First-principles data

According to HSE, monoclinic LiNb$_7$O$_{12}$ (P2$_1$/c, #14) has a calculated energy gap of 0.64 eV. At the HSE level, orthorhombic O$_5$SrTi$_2$ (Pnma, #62) shows a calculated energy gap of 4.77 eV. According to r²SCANh, tetragonal Ag$_{16}$Al$_8$Ga$_7$S$_{32}$Sc (I-4, #82) has a calculated energy gap of 2.79 eV. At the HSE06+D3 level, Li2HgSBr2 (Cmc21) shows a calculated energy gap of 4.58 eV. At the DD-r²SCANH with spin-orbit coupling level, rhombohedral Hf$_3$O$_{13}$Pb$_4$Te (R3m, #160) shows a calculated energy gap of 2.95 eV. At the r²SCAN level, monoclinic HoO$_9$Ta$_3$ (P2$_1$/m, #11) (remark: 4f levels left out) shows a calculated energy gap of 3.93 eV. At the r²SCAN+rVV10 level, tetragonal tin(IV) sulfide (SnS$_2$) (I-42d, #122) shows a calculated energy gap of 2.14 eV. When SnS2 (berndtite, P-3m1) is measured, the band gap is 2.1 eV. According to GW (G0W0@r²SCAN), monoclinic Cd$_3$S$_2$Te (Cc, #9) (start: r²SCAN) has a calculated energy gap of 1.91 eV. According to TASK, Ga3AlAs4 (I-42m) has a calculated energy gap of 1.93 eV. Measurements on Ga0.75Al0.25As (alloy, F-43m) find a band gap of 1.81 eV (film, 300 K, direct, reflectivity). According to DD-RSH-CAM with spin-orbit coupling, Zn4Si2O7(OH)2·H2O (Imm2) has a calculated energy gap of 8.05 eV. According to HSE, hexagonal monosodium phosphoramidate (NaPO$_3$NH$_3$) (P6$_3$, #173) has a calculated energy gap of 7.06 eV. At the r²SCAN+U+rVV10 level, rhombohedral Mn$_3$O$_6$W (R3, #146) shows a calculated energy gap of 2.09 eV.